Computed values

r²SCAN+rVV10 gives a surface Ru atom (bonded to 9 Ru, and to N of the adsorbate; 0.1 Å above the adsorbate-free surface's top heavy atom) beside intact adsorbed MeNH2 on bare Ru(0001) surface (coverage = 0.99/nm2) a smallest bond length d(Ru–Ru) of 2.62 Å, an upper end of the Ru–Ru bond-length range of 2.73 Å and a distance from surface Ru to the bonded N atom of the adsorbate of 2.20 Å.